Simulation summary

According to r²SCAN on r²SCAN+rVV10 geometries, intact adsorbed AlMeCl2 on amorphous HfO2 bearing 6.7 OH groups per square nanometer (adsorbed at a surface density of 0.84 × 10¹⁴ per cm²) (remark: one small patch, and a learned potential made the glass; partly dissociated, with a bond stretched by over 18%) has a shift of the vacuum level by the adsorbate (relative to the adsorbate-free surface) of 0.91 eV.